Simulation summary

tetragonal Fr2PdBr5 (P4/mmm); r2SCAN+rVV10; volume 37.9 Å³/atom